SnGeSi8C10 (P1)
functional: r²SCAN
remark: doubtful: it includes the strain energy of another functional's geometry
energy of mixing from SnSi4C5 and GeSi4C5 in the Cm structure: 5.255 meV/atom